Task: estimate the PBEsol result for ordered Sr₀.₅Ca₂.₅Sn₅ (Amm2, #38).
Answer: bulk modulus K 40 GPa